Computed values

At the DFT-r2SCAN level, K2Cu(CO3)2 (Fdd2) shows a hole eff. mass (b direction) of 5.2 m_e, a hole effective mass along the a axis of 29 m_e and a hole eff. mass (c direction) of 41 m_e.
At the DFT-r2SCAN level, Ba6In5N (R-3c) shows a second-order elastic constant C11 of 43.6 GPa, a second-order elastic constant C12 of 19.5 GPa, a second-order elastic constant C13 of 19.1 GPa, a second-order elastic constant C33 of 51.0 GPa, a second-order elastic constant C44 of 17.7 GPa and a second-order elastic constant C14 of 3.7 GPa.
At the DFT-r2SCAN level, In11S16 (indium sulfide) (P-4m2) shows a mean In Bader volume of 16.9 Å³ and a mean S Bader volume of 28.9 Å³.
At the DFT-r2SCAN level, the Sc-Rh-Zn compound ScRh5Zn4 (P4/mmm) shows a reflectivity (450 nm) of 47 %, a reflectivity (550 nm) of 50 %, a reflectivity (633 nm) of 51 % and a reflectivity (650 nm) of 52 %.
According to DFT-r2SCAN, CaCu5Ga7 (Imm2) has an interband contribution to ε2 at 0.5 eV of 98, an interband contribution to ε2 at 0.75 eV of 58, an interband contribution to ε2 at 1 eV of 53, an interband contribution to ε2 at 1.25 eV of 45, an interband contribution to ε2 at 1.5 eV of 47 and an interband contribution to ε2 at 2 eV of 32.
At the DFT-r2SCAN level, rock-salt LaO (Fm-3m) shows a mean net atomic charge of La from Bader analysis of 1.49 e and a mean net atomic charge of O from Bader analysis of -1.49 e.
At the DFT-r2SCAN level, the U-Co-Ga compound UCoGa5 (P4/mmm) shows an interband contribution to ε2 at 3 eV of 17 and an interband contribution to ε2 at 5 eV of 11.
According to DFT-r2SCAN, the La-Y-Ga-Sn compound LaYGaSn (Amm2) has a fractional change in magnetic moment per fractional change in volume of -0.35 and a bulk modulus of 63.8 GPa.